First-principles data

LAK run on KGa in Pnma, #62, structure optimized with r2SCAN, axes chosen so that a > c > b finished: Fermi velocity averaged over the Fermi surface = 5.10 ×10⁵ m/s